Simulation summary

r2SCAN gives diffusion of the Si self-interstitial along the coincidence interface of Si-terminated CoSi2(111) with Ti(0001) (matched at 7:12 surface cells, rotated by 10.9°, Ti strained by -2.2% and -2.2%) (remark: this method missed its lab check; an idealized interface; may depend on the cell's width; metastable, as the host can rebuild around the defect; the host has moments that may be an artifact; the defect probably lies lower away from the interface; not relaxed in its magnetic state; the interface was relaxed in a higher electronic state) a migration barrier (along [-101]) of 1.35 eV and a migration barrier (along [1-21]) of 1.35 eV.
optB86b-vdW on r²SCAN geometries predicts that Ni migration by the vacancy mechanism in CoSi2 [Fm-3m] (on Co's site, paired with a vacancy of Co) (remark: not checked against measurements; an upper bound; activation energies built on it missed their lab check) has a migration barrier (in all three dimensions) of 2.50 eV and a top of the highest hop in which the guest moves (above the lowest guest-vacancy pair) of 2.27 eV.
PBEsol on r²SCAN geometries gives Ru migration by the interstitial mechanism in WN [Pm-3m] (remark: not checked against measurements; a lower path may be missing) a migration barrier (in all three dimensions) of 5.07 eV and a solution energy at the highest saddle (against bulk Ru) of 6.72 eV.
r2SCAN gives migration of the copper interstitial in Hf [P6$_{3}$/mmc] (remark: not checked against measurements; a lower path may be missing; activation energies built on it missed their lab check) a migration barrier (along [001]) of 0.45 eV and a upper bound on the migration barrier (in all three dimensions) of 0.49 eV.
optB86b-vdW on r²SCAN geometries gives molybdenum diffusion via vacancies in NiAl [Pm-3m] (on Al's site, paired with a vacancy of Al) (remark: not checked against measurements; activation energies built on it missed their lab check) a migration barrier (in all three dimensions) of 2.15 eV and a top of the highest hop in which the guest moves (above the lowest guest-vacancy pair) of 2.15 eV.
RPBE predicts that diffusion of the Al self-interstitial in bulk RuAl (remark: the same calculation in r2SCAN missed its lab check; the defect's lowest form includes an antisite, and might come apart; a path might leave an antisite behind) has a migration barrier of 0.38 eV.
r2SCAN predicts that Ti migration by the vacancy mechanism in Ru [P63/mmc] (on Ru's site, paired with a vacancy of Ru) (remark: not checked against measurements) has a migration barrier (in all three dimensions) of 2.28 eV, a top of the highest hop in which the guest moves (above the lowest guest-vacancy pair) of 0.70 eV and a solute-vacancy binding energy (positive if they attract) of 0.08 eV.
PBEsol gives an extra Si atom adsorbed on the terminating Si layer of ThSi$_{2}$-type LaSi$_{2}$(112) (ideal cut, lowest-energy termination) (remark: the same calculation in r2SCAN missed its lab check on pure metals' adatoms; a lower path may exist; this ideal face wouldn't be stable in equilibrium) a migration barrier (along [-110]) of 1.41 eV.
PBEsol on r²SCAN geometries gives migration of the tungsten interstitial in TiAlN$_{2}$ [I4$_{1}$/amd] (an ordered alloy) (remark: not checked against measurements) a migration barrier (along [100]) of 2.30 eV, a solution energy at the highest saddle (against bulk W) of 12.37 eV, an energy of the true interstitial above the lowest form, where it takes a host atom's site of 1.86 eV and a migration barrier as a true interstitial, never resting on a host atom's site of 1.25 eV.
r2SCAN gives V$_{Ti}$-mediated Ni$_{Ti}$ diffusion in C54-TiSi$_{2}$ (path: the lowest for long-range travel along one line) (remark: not checked against measurements) a migration barrier of 3.85 eV, a migration volume (positive if pressure raises the barrier) of 11.0 Å³, a slope of the migration barrier with tensile biaxial strain in the (001) plane of -183 meV/% and a slope of the migration barrier with tensile strain under uniaxial stress along [100] of -42 meV/%.
r2SCAN predicts that the Si adatom on Ru/Si-terminated CsCl-type RuSi(110) (ideal cut) (remark: this method missed its lab check on pure metals' adatoms) has a migration barrier (along [001]) of 0.43 eV, an activation energy of diffusion, formation plus migration (along [001], stoichiometric crystal at 300 °C) of 0.60 eV, a migration barrier (across [001]) of 0.32 eV and an activation energy of diffusion, formation plus migration (across [001], stoichiometric crystal at 300 °C) of 0.48 eV.
PBEsol predicts that migration of the germanium interstitial in C [Fd-3m] (path: the lowest for long-range travel, charge 0) (remark: a change of spin could lower the barrier) has a migration barrier of 7.27 eV.
optB86b-vdW on r²SCAN geometries gives platinum diffusion via vacancies in TiN [Fm-3m] (on N's site, paired with a vacancy of N) (remark: not checked against measurements; activation energies built on it missed their lab check) a migration barrier (in all three dimensions) of 3.42 eV and a top of the highest hop in which the guest moves (above the lowest guest-vacancy pair) of 1.87 eV.
PBEsol gives diffusion of the N self-interstitial along the (10-12) twin boundary in WC-type TaN (remark: not checked against measurements) a migration barrier (along [1-210]) of 1.14 eV, a migration barrier (along [10-1-1]) of 3.32 eV, a migration barrier in the easiest direction minus the bulk's of -1.07 eV and a migration barrier in the easiest direction minus the bulk's, plus the segregation energy of -6.44 eV.
PBEsol predicts that migration of the nitrogen interstitial in Al (path: the lowest for long-range travel) has a migration barrier of 0.90 eV.
PBEsol predicts that diffusion of the O vacancy along the (01-12) twin boundary in corundum Al2O3 (charge +2) (remark: not checked against measurements; no finite-size charge correction) has a migration barrier (along [2-1-10]) of 1.15 eV, a migration barrier (along [01-1-1]) of 1.09 eV and a migration barrier in the easiest direction minus the bulk's of -0.76 eV.
PBEsol gives B migration by the interstitial mechanism in Mo [Im-3m] (path: the lowest for long-range travel) a migration barrier of 1.25 eV.
PBEsol on r²SCAN geometries predicts that gallium diffusion via vacancies in NiSi [Pnma] (on Si's site, paired with a vacancy of Si, axes b < a < c) (remark: not checked against measurements; an upper bound; activation energies built on it missed their lab check) has a migration barrier (along [010]) of 1.60 eV, a upper bound on the migration barrier (in all three dimensions) of 1.65 eV and a top of the highest hop in which the guest moves (above the lowest guest-vacancy pair) of 0.59 eV.
HSE06 on r²SCAN geometries gives migration of the molybdenum interstitial in Ti$_{2}$AlN [P6$_{3}$/mmc] (remark: not checked against measurements; a hybrid on so coarse a k-mesh is unreliable in a metal) a migration barrier (within the (001) plane) of 0.51 eV.
RPBE on r²SCAN geometries gives migration of the copper interstitial in Ti$_{5}$Si$_{3}$ [P6$_{3}$/mcm] (remark: not checked against measurements) a migration barrier (along [001]) of 0.26 eV, a migration barrier (in all three dimensions) of 2.58 eV and a solution energy at the highest saddle (against bulk Cu) of 1.57 eV.
RPBE on r²SCAN geometries gives migration of the lithium interstitial in Ti$_{2}$N [P4$_{2}$/mnm] (remark: not checked against measurements; too small to resolve in some methods) a migration barrier (along [001]) of 0.02 eV and a migration barrier (in all three dimensions) of 1.15 eV.
HSE06 predicts that Li migration by the interstitial mechanism in 3C-SiC [F-43m] (path: the lowest for long-range travel, charge +1) (remark: not checked against measurements) has a migration barrier of 2.02 eV, a migration volume (positive if pressure raises the barrier) of 1.5 Å³, a slope of the migration barrier with tensile biaxial strain in the (001) plane of -30 meV/%, a slope of the migration barrier with tensile strain under uniaxial stress along [110] (minimum over orientations) of -46 meV/% and a slope of the migration barrier with tensile strain under uniaxial stress along [110] (maximum over orientations) of 14 meV/%.
PBEsol gives a vacancy on the Al sublattice at the Sc-terminated (100) facet of Al$_{2}$Sc (C15) (ideal cut, lowest-energy termination) (remark: the same calculation in r2SCAN missed its lab check on pure metals' adatoms; its lowest form is Sc vacancy plus Sc on Al's site; this ideal face wouldn't be stable in equilibrium) a migration barrier (along the faster of two perpendicular surface axes) of 1.16 eV, an activation energy of diffusion, formation plus migration (along the faster of two perpendicular surface axes, stoichiometric crystal at 300 °C) of 1.68 eV, a migration barrier counted from the lowest metastable state on its path (along the faster of two perpendicular surface axes) of 0.78 eV, a migration barrier (along the slower of two perpendicular surface axes) of 1.93 eV, an activation energy of diffusion, formation plus migration (along the slower of two perpendicular surface axes, stoichiometric crystal at 300 °C) of 2.45 eV and a migration barrier counted from the lowest metastable state on its path (along the slower of two perpendicular surface axes) of 1.55 eV.
rev-vdW-DF2 predicts that diffusion of the Si vacancy along the coincidence interface of B20 CoSi(001) with two sheets of graphene (matched at 4:15 surface cells, rotated by 15°, graphene strained by 0.8% and -3%) (remark: the same calculation in r2SCAN missed its lab check; an idealized interface; the defect probably lies lower away from the interface; not relaxed in its magnetic state; the interface was relaxed in a higher electronic state) has a migration barrier (along [100]) of 0.93 eV, a migration barrier (along [010]) of 1.14 eV, a migration barrier in the easiest direction minus the bulk's of 0.05 eV and a migration barrier in the easiest direction minus the bulk's, plus the segregation energy of -0.25 eV.